Computed values

crystal, symmetry, system, theory, remark, isotropic hyperfine parameter a for ²⁷Al [MHz], ²⁷Al dipolar hyperfine coupling b (A∥ = a_iso + 2b) [MHz]
wurtzite AlN, P63mc, "complex formed by C incorporated on the N sublattice and Zn incorporated on the Al sublattice, charge -1, spin 1/2, about C3v symmetry, nucleus: Al with 4 N at 1.86 to 1.90 Å, 4.89 Å from the atom with the most spin, mean of 3 alike", r2SCAN on HSE06 geometries, the isotropic part lacks core polarization, 4.87, 0.89
α-Al2O3, -, "complex formed by Ga incorporated on the Al sublattice and Y incorporated on the Al sublattice, charge +1, spin 1/2, about C1 symmetry, nucleus: Al with 6 O at 1.83 to 1.95 Å, 1.93 Å from the atom with the most spin", PBEsol on HSE06 geometries, the isotropic part lacks core polarization, -12.0, 0.88
cubic Y2O3, -, "Al incorporated on the Y sublattice, charge +2, spin 1, on the Y site with 6 O at a mean 2.28 Å, about C2 symmetry, nucleus: Al with 4 O at 1.82 to 1.86 Å, part of the defect, 2.89 Å from the atom with the most spin", r2SCAN on HSE06 geometries, the isotropic part lacks core polarization, -5.10, 0.16
rutile TiO2, P42/mnm, "Al on Ti's site next to Mg on Ti's site, charge 0, spin 1/2, about C1 symmetry, nucleus: Al with 6 O at 1.77 to 2.04 Å, part of the defect, 2.04 Å from the atom with the most spin", HSE06, "a lower, rearranged state exists; the isotropic part lacks core polarization", -8.71, 1.13